ScCu2Zn10 (Fmmm) / r²SCAN / 3d-projected local density of states at the Fermi level per eV per scandium atom 1.31 / 3d-projected local density of states at the Fermi level per eV per copper atom 0.11 / 3d-projected local density of states at the Fermi level per eV per zinc atom 0.009
Cu2AgAu2Ga2 (C2/m) / r²SCAN / 3d-projected local density of states at the Fermi level per eV per copper atom 0.090 / 4d-projected local density of states at the Fermi level per eV per silver atom 0.048 / 5d-projected local density of states at the Fermi level per eV per gold atom 0.076 / 4s-projected local density of states at the Fermi level per eV per gallium atom 0.13 / 4p-projected local density of states at the Fermi level per eV per gallium atom 0.31